DFT results

Task: estimate the r2SCAN+rVV10 result for Sr₄Nb₃O₁₀ (I4/mmm, tetragonal).
Answer: width of the transparency window above the lowest plasmon 2.76 eV, photon-energy span of the hyperbolic band 0.17 eV, CIE 1976 a,b chroma 62, L* value 37, a* 58 and CIELAB b* 24

Q: What does r²SCAN give for Sc₅GeSe₅ (C2/m, monoclinic)?
A: The width of the transparency window above the lowest plasmon is 0.16 eV, the photon-energy span of the hyperbolic band is 0.00 eV, the CIE 1976 a,b chroma is 2, the L* value is 63, the a* is 0.00 and the CIELAB b* is -2.

Task: estimate the r²SCAN result for vanadium dioxide(M1) (P2₁/c, monoclinic).
Answer: width of the transparency window above the lowest plasmon 0.00 eV, photon-energy span of the hyperbolic band 0.02 eV, CIE 1976 a,b chroma 19, L* value 45, a* -8 and CIELAB b* -17

Task: estimate the r²SCAN result for NaSc₂S₃ (P6₃/mmc, hexagonal).
Answer: width of the transparency window above the lowest plasmon 0.99 eV, photon-energy span of the hyperbolic band 0.77 eV, CIE 1976 a,b chroma 23, L* value 39, a* 5 and CIELAB b* -23